Calculated properties

formula	space group	system	method	result
AlTaTi2	P4/mmm, tetragonal	-	PBEsol	atomic volume 16.5 Å³ per atom
CuAu5Ag	Imm2, orthorhombic	-	r²SCAN	atomic volume 16.7 Å³ per atom
AsIn2AlO6	R3, rhombohedral	-	PBEsol	calculated smallest valence-to-conduction band gap at the same k-point 2.674 eV
BiMnRbCl6	P312, trigonal	lattice parameters set to CsMnBiCl6 values	PBEsol	mean NN distance 2.643 Å; average Rb-site bond length (6 nearest neighbors) 3.420 Å
Co5IrSc6	Cmmm, orthorhombic	+4.5% [001] uniaxial strain, lateral dimensions fixed	SevenNet-0 (machine-learned potential)	strain energy 16.70 meV atom⁻¹; tension-positive uniaxial stress 7.364 GPa
ordered PbS0.75Te0.25	C2/m, monoclinic	-	revM06	calculated smallest valence-to-conduction band gap at the same k-point 2.243 eV
wurtzite MgS	-	wurtzite starting geometry	r²SCAN	relative energy vs. the P3m1 polymorph -6.63 meV atom⁻¹
Al3Ni3RuTi	Amm2, orthorhombic	-	r²SCAN	electronic density of states near the Fermi level (within about 0.2 eV) 0.600 states/eV per atom